First-principles data

compound & space group & system & method & remark & result \\
\hline
Hf-substituted perovskite SrTiO$_{3}$ (6 Hf on Ti sites per 8 formula units) & - & one quasirandom arrangement, vanishing stress tensor, sp. gr. P21, pseudocubic directions labeled so that a ≤ b ≤ c & PBEsol & the same calculation in r2SCAN+rVV10 missed its lab check; the cell is polar, so this may be a frozen ferroelectric's response; omits the quantum motion that keeps real SrTiO3 non-polar & soft TO mode frequency for E ∥ a 100 cm^-1; ω$_{soft}$ (E ∥ b) 182 cm^-1; soft-mode frequency ω$_{s}$ in the c direction 126 cm^-1; fraction of the a-axis ionic permittivity due to the soft mode 0.13; soft-mode fraction of the ionic dielectric constant along b 0.31; Δε$_{soft}$/ε$_{ion}$ along c 0.17 \\
cubic diamond (carbon) & - & $\mathrm{Cl_{C}}$ defect, 1E20 defects/cc, defect charge +1, free-carrier scattering off & HSE06 (partly with r2SCAN force constants) + T-matrix and Boltzmann transport & the same calculation in r2SCAN missed its lab check on dopants that give free carriers; from a small supercell, whose images affect the defect strongly & average rate of phonon scattering by defects at 4 THz from bond-stiffness changes alone 1.5 ns⁻¹; average rate of phonon scattering by defects at 6 THz from bond-stiffness changes alone 10 ns⁻¹; average rate of phonon scattering by defects at 8 THz from bond-stiffness changes alone 49 ns⁻¹; average rate of phonon scattering by defects at 12 THz from bond-stiffness changes alone 300 ns⁻¹; average rate of phonon scattering by defects at 16 THz from bond-stiffness changes alone 170 ns⁻¹; average rate of phonon scattering by defects at 24 THz from bond-stiffness changes alone 110 ns⁻¹ \\
gaseous PtI & - & name: platinum monoiodide & PBE0-D3(BJ)//ωB97X-D3(BJ) & not checked against measurements; includes a large, rough spin-orbit shift; probably a little low, as the bonds to iodine come out too short & EA (vertical) 2.17 eV \\
single-layer WS$_{2}$ on CaC sites between a lower MoS$_{2}$ layer on AbA sites and an upper MoS$_{2}$ layer on AcA sites & - & sites labeled bottom to top, uppercase for anions and lowercase for cations, strained to the same lattice parameter & rev-vdW-DF2 & not checked against measurements & vertical distance between the adjacent surface atomic planes of layers 1 and 2, counted from the bottom 3.034 angstrom; vertical distance between the adjacent surface atomic planes of layers 2 and 3, counted from the bottom 3.051 angstrom \\
bare (110) facet of In$_{0.5}$Ga$_{0.5}$As & - & etch step *AsH2 + *AsH → *As + AsH3(g) (AsH3 forming from AsH2 and a neighbouring AsH; once the site has reacted with 3 HF), in-plane supercell area: 1.46 nm2 & HSE06-D3(BJ)//r2SCAN+rVV10 & not checked against measurements; other bonds change too; the alloy is an ordered stand-in; the initial surface may have a lower form & reaction energy to the separated products, at the best site found 1.48 eV \\
YPd2Si2 & I4/mmm & - & RPBE + Boltzmann transport & the same calculation in r2SCAN missed its lab check & electron-phonon resistivity at 373 K along [100] 29.3 μΩ·cm; c-axis phonon-limited resistivity at 373 K 12.1 μΩ·cm; average electrical resistivity over crystal directions at 373 K, phonon scattering only 19.9 μΩ·cm \\
reaction cyclo[CH(SiCl)CHCHCHCH]* → cyclo[CH(Si)CHCHCHCH]* + Cl* on Si-terminated C49-TiSi2(021) (axes a < c < b) & - & - & harmonic transition-state theory on rev-vdW-DF2 & this method missed its lab check on barriers & log10 k$_{fwd}$ (s⁻¹) at 200 °C 6.1; log10 k$_{fwd}$ (s⁻¹) at 300 °C 7.2; log10 k$_{fwd}$ (s⁻¹) at 400 °C 8.0; common logarithm of the rate constant of the back reaction in s⁻¹ per site, at 300 °C and unit coverages 2.5 \\
amorphous In-Ga-Zn oxide (In:Ga:Zn = 1:3:2) & - & O atom (bonded to 1 In, 1 Ga and 1 Zn; 2.62 Å from the defect) at an O vacancy (charge +2; the missing O was bonded to 2 In and 2 Zn; nearest metals In at 2.0 Å, In at 2.2 Å, Zn at 2.7 Å, Zn at 3.2 Å and Zn at 3.7 Å) & LAK on r2SCAN geometries & such values missed their lab check; a learned potential made the glass & ¹⁷O NMR quadrupolar coupling parameter C_Q 5.76 MHz \\